Computed values

Experimentally, SiC (alpha, wurtzite, P63mc) has an electron mass of 0.6 m_e (300 K). Within GGA-PBE, 2H-SiC [P63mc] is found to have an average electron effective mass of 0.36 m₀. Within GGA-PBEsol, BSb [F-43m] is found to have an average electron effective mass of 0.34 m₀. Within GGA-PBE, frankdicksonite (BaF2) is found to have an average electron effective mass of 0.48 m₀. As measured, RbI (Fm-3m) has an electron mass of 0.72 m_e (polaron mass, low temperature, cyclotron resonance). NaCl-type RbI was studied in GGA-PBEsol, where its average electron effective mass equals 0.33 m₀. Within GGA-PBEsol, MgZn2Se3 [I-4m2] is found to have an average electron effective mass of 0.12 m₀. GaAl2P2As [P3m1] (+1% biaxial strain in the (0001) plane) was studied in PBEsol+D3(BJ), where its average electron effective mass equals 0.32 m₀. Sr3PbSe4 [Pm-3m] was studied in GLLB-SC, where its average electron effective mass equals 0.19 m₀. Within GGA-PBEsol, ordered KI0.5Cl0.5 [P4/mmm] is found to have an average electron effective mass of 0.38 m₀. Within LDA (VWN), cubic K3Bi (external pressure of 1 GPa) (remark: doubtful: the gap is so narrow that the bands may be inverted) is found to have an average electron effective mass of 0.05 m₀. NaLi2F3 [Immm] was studied in GGA-PBEsol, where its average electron effective mass equals 0.71 m₀. Within GGA-PBEsol, InBr [Cmcm] is found to have an average electron effective mass of 0.19 m₀. As measured, unstrained CdTe (zincblende, F-43m) has an electron mass of 0.11 m_e (300 K). Within PBEsol+D3, CdTe (-1.5% equibiaxial strain in (110), other strain components zero) is found to have an average electron effective mass of 0.06 m₀.